F_O-V_Ga in β-Ga2O3 (defect charge -1, electron spin 1/2, Ga site with 4 bonds to O averaging 1.84 Å plus O site with 3 bonds to Ga averaging 1.91 Å, symmetry close to Cs) was studied in r²SCAN on HSE06 geometries, where its net spin magnetization summed over all F sites equals 0.00 electrons, its net spin magnetization summed over all Ga sites equals -0.02 electrons and its net spin magnetization summed over all O sites equals 1.02 electrons. Within r²SCAN+rVV10, t-Hf0.5Zr0.5O2 (space group P42/nmc) co-doped with 6.25% Gd and 3.12% Ti on cation sites plus 1.56% compensating V_O per O site (fully relaxed Zr15Hf14Gd2TiO63 supercell, one special quasi-random structure) (remark: this method missed its lab check) is found to have an energy relative to the polar orthorhombic Pca2_1 phase of 4.5 meV per formula unit. Within B2GP-PLYP-D3(BJ)//ωB97X-D3(BJ), the gas-phase dissociative ionization e⁻ + SnH3(SiMe3) → SnH3⁺ + SiMe3 + 2 e⁻ (remark: not checked against measurements) is found to have a thermodynamic threshold (T = 0 K) of 10.56 eV. Within r²SCAN+rVV10, Pca2₁ HfO2 with 6.25% Ti on the cation sites ((001) thin film under -3% biaxial strain, one quasirandom Hf30Ti2O64 supercell) is found to have an ECN of Ti of 6.4, an average bond length of Ti of 2.013 Å, an ECN of Hf of 6.8, an average bond length of Hf of 2.105 Å, an ECN of O of 3.4 and an average bond length of O of 2.095 Å. The point defect Rh_i in Rh [Fm-3m, #225] (in an interstitial hole (non-split), lowest formation energy among the sites found) was studied in PBEsol + dilute-defect thermodynamics with r²SCAN vibrations (remark: not checked against measurements), where its log10 ceq (per lattice site) at 400 °C equals -43.6. A C atom (bonded to H and 2 C; one of 5 alike) of intact adsorbed aniline on bare TiN(100) (coverage 0.86 per nm²) was studied in r²SCAN ΔSCF on r²SCAN+rVV10 geometries (remark: its lab check passed, but had no case like this), where its C 1s binding energy (referenced to the Fermi level, calibrated to one measured line) equals 285.20 eV. Within DFT-r2SCAN, the point defect Cu_Al in TiAlN2 [I41/amd, #141] (chemically ordered alloy) is found to have a Bader charge on Cu of 0.73 e, a μ(Cu) of 0.0 μ_B, a relaxation volume of 2.6 Å³ and a shortest Cu-N interatomic distance of 2.08 Å. A Ga atom (bonded to 4 O; 2.37 Å from the defect) at interstitial H (charge -1; as a hydroxyl; nearest metals Ga at 2.4 Å, In at 2.6 Å, In at 2.6 Å, In at 2.6 Å and In at 2.9 Å) in amorphous In-Ga-Zn-O (In:Ga:Zn = 2:2:1) was studied in LAK on r²SCAN geometries (remark: such values missed their lab check; a learned potential made the glass; it may ionize in a larger cell; metals trap two of the electrons, and in HSE06 such forms are almost never as stable as charge +1), where its ⁷¹Ga QCC (C_Q) equals -7.8 MHz.